| Crystal | Symmetry | Case | Functional | Result |
|---|---|---|---|---|
| BaAu2Ga intermetallic | R-3m, no. 166 | - | LDA | density of states within about 0.2 eV of the Fermi level 0.466 states/eV per atom; mean Fermi velocity 6.896 10⁵ m/s |
| As2CuO2Y2Zn | P-4m2, no. 115 | - | GGA-PBEsol | density of states within about 0.2 eV of the Fermi level 0.192 states/eV per atom; shear modulus (Hill average) 42.00 GPa; Young's modulus (Hill average) 108.2 GPa; elastic constant C11 172.8 GPa; elastic constant C12 64.62 GPa; elastic constant C13 56.36 GPa |
| COTi4 | P2/m, no. 10 | - | HSEsol | density of states within about 0.2 eV of the Fermi level 0.507 states/eV per atom |
| Sr4ZnIn intermetallic | P4/mmm, no. 123 | - | HSE | density of states within about 0.2 eV of the Fermi level 0.660 states/eV per atom |
| potassium thallium silicide KTlSi | P-6m2, no. 187 | - | HSE | density of states within about 0.2 eV of the Fermi level 0.057 states/eV per atom |
| AsCu3S4 | P-43m, no. 215 | - | LAK | density of states within about 0.2 eV of the Fermi level 0.258 states/eV per atom |
| LaPb2 intermetallic | I41/amd, no. 141 | - | GAM | density of states within about 0.2 eV of the Fermi level 1.097 states/eV per atom |
| BaSrAu2 intermetallic | P4/mmm, no. 123 | - | MS-B86bl | density of states within about 0.2 eV of the Fermi level 0.772 states/eV per atom |
| Si4GeC3 | P-43m | +1.6% biaxial strain in the (001) plane | HSE03 | density of states within about 0.2 eV of the Fermi level 0.080 states/eV per atom; energy relative to the unstrained cell 6.513 meV/atom; mean in-plane stress, positive in tension 5.045 GPa |
| Ca3IrC4 | C2/m | - | AM05 | density of states within about 0.2 eV of the Fermi level 0.239 states/eV per atom |
| cobalt aluminum silicide Co3Al2Si | P4/mmm, no. 123 | - | r²SCAN | density of states within about 0.2 eV of the Fermi level 0.324 states/eV per atom; spin polarisation near the Fermi level 57.12 %; largest spin moment on one atom 0.683 μB |
| GeSi3Sn4 | R3m, no. 160 | +6.75% shear deformation between [1-100] and [0001] | HSE | density of states within about 0.2 eV of the Fermi level 0.092 states/eV per atom; energy relative to the unstrained cell 13.09 meV/atom; shear stress 2.253 GPa |